First-principles data

r2SCAN meta-GGA gives N at the Σ13 (431)[-111] symmetric tilt grain boundary in bcc Mo (solute concentration at the boundary of 1 atom/1.01 nm²) (remark: not checked against measurements) a segregation energy of the interstitial solute to the free surface, referenced to an interstitial site in bulk Mo, most favourable site on either fracture surface (negative favours segregation) of -2.60 eV.
r2SCAN meta-GGA predicts that N at the coincidence interface of Mo(110) with N-terminated WC-type TaN(0001) (one solute atom per 1.05 nm², matched at 15:14 surface cells, rotated by 0.4°, TaN strained by 1.4% and -0.7%) (remark: not checked against measurements; an idealized interface, with no sites tried inside the TaN; the fracture surfaces are metastable) has a ΔE<sub>FS</sub> of an interstitial solute, bulk Mo site to Mo fracture surface (negative if bound) of -2.63 eV.